Computed values

formula	symmetry	case	measured	method	remark	formation enthalpy [eV/atom]
hexagonal NiSe	P6_3/mmc	-	NiSe (phase not stated): formation enthalpy -74.9 kJ/mol, or -0.388 eV/atom (298 K)	DFT-PBE	doubtful: it includes the strain energy of another functional's geometry	-0.12
Ge4NH4Cl	-	nanosheet	-	revPBE	doubtful: it includes the strain energy of another functional's geometry	0.24
TlKAs2F12	P-1	-	-	PET-MAD-S 1.6 (machine-learned potential)	-	-2.51
V2S5	I4/mmm	-	-	WC	-	-0.43
tetragonal Ruddlesden-Popper Sr3Hf2O7	I4/mmm	-	-	revPBE	-	-3.23
InCuO	Aem2	-	-	DFT-PBEsol	doubtful: it includes the strain energy of another functional's geometry	-0.40
Be12Ta	I4/mmm	-	-	PET-OMat-S (machine-learned potential)	-	-0.17
SnGePb3	Cm	-	-	DFT (r2SCAN)	-	0.19